{"formula": "Ta₃Rh", "sg": "Pm3̄n", "xc": "r²SCAN", "heat of formation [eV per atom]": -0.4}
{"formula": "Ga(NO2)(NO3)4", "sg": "C2", "xc": "r²SCAN+rVV10", "heat of formation [eV per atom]": -0.5}
{"formula": "Fe3Pd8", "sg": "I4/mmm", "xc": "r²SCAN", "heat of formation [eV per atom]": -0.1}
{"formula": "CdInF5", "sg": "C2/c", "xc": "r²SCAN", "heat of formation [eV per atom]": -2.6}